Calculated properties

1. O vacancy in the vicinity of the a-In₃GaZn₂O₈/a-HfO₂ interface, 3.4 Å deep in the a-HfO₂ layer measured from interface 2, bonded to 4 Hf: r2SCAN (remark: one site in one model; shallow levels aren't counted; a lower structure may be missing) most stable charge state over the full EF range of the a-In₃GaZn₂O₈ bandgap 2 e
2. Sn_In defect near the interface between amorphous Al₂O₃ and the amorphous In₃GaZn₂O₈ beneath it, within non-crystalline In₃GaZn₂O₈, 6.6 Å from interface no. 1: HSE06 (remark: one site in one model; shallow levels aren't counted) most stable charge state over the full EF range of the a-In₃GaZn₂O₈ bandgap 1 e